Ga$_2$Al$_2$N$_3$P in P3m1, neutral nitrogen-on-phosphorus antisite (NP), 32-atom cell
functional: PBEsol
density of electronic states g(E) within roughly 0.4 eV on either side of the Fermi level: 0.051 states/eV per atom

Ta$_2$VB$_6$ in R-3m, neutral boron self-interstitial ($\mathrm{B_{i}}$), 36-atom cell
functional: r2SCAN+SOC
density of electronic states g(E) within roughly 0.4 eV on either side of the Fermi level: 0.366 states/eV per atom